r2SCAN run on HfTiGe (P-62m, No. 189) finished: absolute value of the nuclear quadrupole coupling constant of titanium = 10.7 MHz, Ti NQR frequency ν_NQR (highest line) = 2.17 MHz
r2SCAN run on Ag2Zn4Ga5 (C2/m, No. 12) finished: reflectance at a wavelength of 450 nm = 80 %, reflectance at a wavelength of 550 nm = 80 %, reflectance at a wavelength of 633 nm = 79 %, reflectance at a wavelength of 650 nm = 79 %
r2SCAN run on BaPdPtSn (R3m) finished: average atomic basin volume of barium from Bader analysis = 28.3 Å³, average atomic basin volume of palladium from Bader analysis = 23.6 Å³, average atomic basin volume of platinum from Bader analysis = 27.4 Å³, average atomic basin volume of tin from Bader analysis = 24.2 Å³
r2SCAN run on TlGdW2O8 (P-3m1, No. 164) finished: density-of-states mass of conduction electrons = 2.5 m_e, effective density of states in the conduction band at 300 K = 9.8e+19 cm^-3, E(next same-spin CB) − E(lowest CB) = 0.00 eV, energy separation to the opposite-spin conduction band minimum = 0.16 eV, hole effective mass mh* = 2.9 m_e, mh* (DOS) = 4.4 m_e